Calculated properties

Task: estimate the AM05 result for TiTa2Ru (I4/mmm).
Answer: density of states N(E) averaged over approximately E_F ± 0.2 eV 0.681 states/eV per atom

Q: What does WC give for Sc2Co3Pt (R-3m)?
A: The density of states N(E) averaged over approximately E_F ± 0.2 eV is 0.820 states/eV per atom, the spin polarization P close to the Fermi level is -38.73 % and the maximum local spin moment is 1.174 Bohr magnetons.

Q: What does vdW-DF3-opt1 give for IrCu2Al (F-43m)?
A: The density of states N(E) averaged over approximately E_F ± 0.2 eV is 0.354 states/eV per atom, the avg. Fermi velocity v_F is 7.260 10⁵ m/s, the elastic stiffness c11 is 186.6 GPa, the elastic stiffness c12 is 201.4 GPa and the elastic stiffness c44 is 108.7 GPa.

Task: estimate the WC result for CdTi2Mo (P4/mmm) (at the lattice parameters of MgTi2Mo).
Answer: density of states N(E) averaged over approximately E_F ± 0.2 eV 0.967 states/eV per atom and avg. Fermi velocity v_F 2.973 10⁵ m/s

Task: estimate the HSE12s result for Mo (Im-3m) (under uniaxial strain of +3% in the [001] direction, other dimensions fixed).
Answer: density of states N(E) averaged over approximately E_F ± 0.2 eV 0.459 states/eV per atom and avg. Fermi velocity v_F 9.215 10⁵ m/s

Q: What does hybrid DFT (HSE06) give for C54-TiSi2 (under uniaxial strain of +2.4% in the [100] direction, other dimensions fixed)?
A: The density of states N(E) averaged over approximately E_F ± 0.2 eV is 0.275 states/eV per atom, the ΔE vs. the undeformed cell is 7.915 meV/atom and the axial stress under uniaxial loading (tensile positive) is 7.499 GPa.

Q: What does WC give for ZrNb2C2 (Immm)?
A: The density of states N(E) averaged over approximately E_F ± 0.2 eV is 0.320 states/eV per atom.

Task: estimate the HISS+SOC result for V5Ru (Cmmm) ((100) in-plane biaxial strain of +1.5%).
Answer: density of states N(E) averaged over approximately E_F ± 0.2 eV 0.599 states/eV per atom, ΔE vs. the undeformed cell 4.613 meV/atom and mean in-plane stress (negative in compression) 3.149 GPa

Q: What does hybrid DFT (HSE06) give for Ti2VCN2 (Imm2)?
A: The density of states N(E) averaged over approximately E_F ± 0.2 eV is 0.307 states/eV per atom.

Q: What does hybrid DFT (HSE06) give for AuInSn (F-43m)?
A: The density of states N(E) averaged over approximately E_F ± 0.2 eV is 0.282 states/eV per atom and the avg. Fermi velocity v_F is 12.79 10⁵ m/s.

Task: estimate the PBEsol+SOC result for Mn2RhB2 (Cmmm) (+3% shear strain between [010] and [001]).
Answer: density of states N(E) averaged over approximately E_F ± 0.2 eV 0.679 states/eV per atom, maximum local spin moment 2.538 Bohr magnetons and maximum absolute site-resolved orbital moment m_orb 0.032 Bohr magnetons

Task: estimate the WC result for Pd2CuSn (I4/mmm).
Answer: density of states N(E) averaged over approximately E_F ± 0.2 eV 0.454 states/eV per atom and avg. Fermi velocity v_F 6.856 10⁵ m/s

Task: estimate the DFT (LDA) result for HfPtSSe3 (P3m1) (at a pressure of 1.5 GPa).
Answer: density of states N(E) averaged over approximately E_F ± 0.2 eV 0.121 states/eV per atom

Q: What does DFT (LDA) give for PtRh (P-6m2)?
A: The density of states N(E) averaged over approximately E_F ± 0.2 eV is 2.087 states/eV per atom, the avg. Fermi velocity v_F is 2.996 10⁵ m/s, the direction-averaged Drude plasma frequency is 7.376 eV, the in-plane Drude plasma frequency is 7.236 eV, the unscreened plasma frequency along c is 7.648 eV and the ρ × λ (directional average) is 3.947 10⁻¹⁶ Ω m².

Task: estimate the r2SCAN+SOC result for Heusler LuCu2In.
Answer: density of states N(E) averaged over approximately E_F ± 0.2 eV 0.316 states/eV per atom and avg. Fermi velocity v_F 7.426 10⁵ m/s

Q: What does WC give for Li3Ga (Fm-3m) (at the lattice parameters of Li3Au)?
A: The density of states N(E) averaged over approximately E_F ± 0.2 eV is 0.385 states/eV per atom and the avg. Fermi velocity v_F is 8.275 10⁵ m/s.

Task: estimate the DFT (r2SCAN) result for PdNiSi2 (Cm).
Answer: density of states N(E) averaged over approximately E_F ± 0.2 eV 0.419 states/eV per atom, avg. Fermi velocity v_F 5.898 10⁵ m/s, direction-averaged Drude plasma frequency 5.942 eV and ρ × λ (directional average) 9.458 10⁻¹⁶ Ω m²

Q: What does hybrid DFT (HSE06) give for Hf2GaN (R3m) (at a pressure of 5 GPa)?
A: The density of states N(E) averaged over approximately E_F ± 0.2 eV is 0.287 states/eV per atom and the avg. Fermi velocity v_F is 6.054 10⁵ m/s.

Task: estimate the r2SCAN+rVV10 result for Zr2AuAg (Pmm2).
Answer: density of states N(E) averaged over approximately E_F ± 0.2 eV 0.936 states/eV per atom and avg. Fermi velocity v_F 3.604 10⁵ m/s

Q: What does DFT (LDA) give for MgCaRh2Ge2 (P4mm)?
A: The density of states N(E) averaged over approximately E_F ± 0.2 eV is 0.458 states/eV per atom.

Q: What does DFT (LDA) give for kotulskite (PdTe) (-0.75% uniaxial strain parallel to [0001])?
A: The density of states N(E) averaged over approximately E_F ± 0.2 eV is 0.523 states/eV per atom.

Task: estimate the rMS-RPBEl result for RuPt3Ni2 (P3m1) (at the lattice parameters of RuCo3Ni2).
Answer: density of states N(E) averaged over approximately E_F ± 0.2 eV 1.000 states/eV per atom, spin polarization P close to the Fermi level -24.84 % and maximum local spin moment 0.787 Bohr magnetons

Task: estimate the vdW-DF-cx result for CuPdP (F-43m).
Answer: density of states N(E) averaged over approximately E_F ± 0.2 eV 0.493 states/eV per atom and avg. Fermi velocity v_F 7.814 10⁵ m/s

Q: What does WC give for CaZr2Pd2 (I4/mmm)?
A: The density of states N(E) averaged over approximately E_F ± 0.2 eV is 0.605 states/eV per atom.